Computed values

Compound	Space group	Case	Theory	Result
chalcopyrite CdSiAs2	I-42d	Fe substituting for Si, 10% Fe	DFT-r2SCAN	a-axis length 5.909 Å; cell parameter along the c axis 11.00 Å; mean dopant–neighbour distance over the 4 closest atoms 2.383 Å; volumetric strain based on volume per atom 0.209 %
tetragonal PdRb₂F₅	No. 123	O-on-F substitution (6-fold site), substituted fraction x = 1/20	DFT-r2SCAN	a-axis length 6.082 Å; cell parameter along the c axis 4.140 Å; mean dopant–neighbour distance over the 2 closest atoms 1.974 Å; volumetric strain based on volume per atom -0.209 %
chalcopyrite MgSiP2	I-42d	Ni substituting for Mg, 1 in 8	DFT-HSE06	a-axis length 5.695 Å; cell parameter along the c axis 9.985 Å; mean dopant–neighbour distance over the 4 closest atoms 2.308 Å; volumetric strain based on volume per atom -2.678 %
rhombohedral Sn₄AuCo	No. 166	-	DFT-r2SCAN	a-axis length 4.487 Å; cell parameter along the c axis 22.83 Å; calculated density 9.143 g/cm³; average nearest-neighbor distance ⟨dNN⟩ 2.695 Å; closest atom–atom distance 2.632 Å